r²SCAN+rVV10 and r²SCAN gives triclinic C₅H₈LiNO₄ (P1) a Fröhlich coupling constant α for electrons of 7.19, a valence-band Fröhlich constant of 6.67 and an average LO phonon energy of 55 meV.